DFT results

Crystal & Space group & System & Functional & Remark & Result \\
\hline
Hf4ZrC4 & I4/m & Si substituting for C, 1 in 16 & GGA-PBEsol & - & density of states within about 0.4 eV of the Fermi energy 0.293 states/eV per atom \\
Mo$_{9}$Nb$_{3}$S$_{6}$As$_{2}$Se$_{16}$ & P31m, No. 157 & near configuration & HISS & doubtful: it includes the strain energy of another functional's geometry & E$_{int}$ of the pair (< 0 for attraction) -0.113 eV \\
Ag$_{2}$GeS$_{3}$(100) & Imm2, No. 44 & thickness t = 5.7 Å & r²SCAN & - & electron affinity 4.37 eV \\
RhLaMgGe$_{2}$ & I$\bar{4}$m2, No. 119 & - & HSE & - & density of states within about 0.4 eV of the Fermi energy 0.358 states/eV per atom \\